Simulation summary

| formula | space group | case | functional | remark | isotropic ³³S hyperfine constant [MHz] | dipolar part T of the ³³S hyperfine tensor (A∥ = A_iso + 2T) [MHz] |
|---|---|---|---|---|---|---|
| quartz (SiO2) | P3_221 | C_Si–S_O, charge +1, spin 1/2, about C1 symmetry, nucleus: S with 1 Si at 2.09 Å, part of the defect and with the most spin | DD-PBE0 on HSE06 geometries | the isotropic part lacks core polarization | 13.3 | 84.2 |
| monoclinic HfO2 | - | S_O–Zr_Hf, charge -1, spin 1/2, on the O site with 3 Hf at a mean 2.08 Å, about C1 symmetry, nucleus: S with 3 Hf at 2.37 to 3.06 Å, 1 Zr at 2.40 Å and 2 O at 2.68 to 2.70 Å, part of the defect, 2.4 Å from the atom with the most spin | PBEsol on HSE06 geometries | the isotropic part lacks core polarization | -3.62 | 0.48 |